Simulation summary

crystal  symmetry  theory  remark  result
AuCu3-type GdSn3  -  r²SCAN  metallic, and in good metals electrons carry most of the heat  K/G 3.09; speed of sound (longitudinal) 3.30 km s⁻¹; transverse sound velocity 1.57 km s⁻¹; average acoustic velocity 1.76 km s⁻¹; Debye characteristic temperature 177 K; κ_min 0.41 W/(m K)
Hf2ZrNbO  P4/mmm  r²SCAN  -  O 2p orbital occupancy per atom 4.8; band center ε_2p − EF of occupied O states -7.75 eV
SrPdAgGa2  P4/nmm  r²SCAN  -  spectral extent of optical hyperbolicity 0.00 eV; mean ε2 over 800–2500 nm (interband only, no Drude term) 39
HTB-FeF3  Cmcm  r2SCAN+U  -  m*h,b 3.5 mₑ; effective hole mass along the crystallographic c axis 10 mₑ; hole effective mass along the a axis 22 mₑ